DFT results

PET-OMat-S (machine-learned potential) predicts that CdRhF<sub>6</sub> (R-3) has a volume of 14.8 Å³ per atom.